crystal; space group; theory; volume [Å³/atom]
AgThLiP2; P3m1; r2SCAN+rVV10; 20
Mo2RbBr4Cl3; C2; r2SCAN+U; 30